First-principles data

HfZrO4 (Pc), vacancy of O, on the O site with 2 Hf + 2 Zr neighbours at a mean 2.19 Å, net spin 1 μB at charge -1 and 0 μB at charge -2 by HISS (remark: such values missed their lab check) → vertical photoionisation energy for electron release from charge state -2 1.29 eV